DFT results

Task: estimate the PBEsol result for a (11-20)-oriented surface of Ga3N2P (space group P3m1, No. 156) (t_film = 8.5 Å).
Answer: ionization energy 4.93 eV

Task: estimate the HSE06 result for a (10-10)-oriented surface of Pd3PtTe8 (space group P-3m1, No. 164) (t_film = 3.5 Å) (remark: doubtful: this k-mesh is coarse for a metal).
Answer: ionization energy 4.90 eV

Q: What does rVV10 give for a sheet of Hf2ZrTiSe8 (space group C2/m) (2 layers)?
A: The ionization energy is 5.66 eV.

Q: What does vdW-DF-cx give for a sheet of rhombohedral CrCl3 (space group R-3) (1 layer)?
A: The ionization energy is 6.64 eV.